First-principles data

Compound, Space group, System, Theory, Maximum distance from P to its first-shell neighbors [Å], (001) out-of-plane strain [%]
orthorhombic In5Al2PAs6, "Imm2, no. 44", under biaxial strain of -1% in the (001) plane, DFT (PBEsol), 2.549, 1.097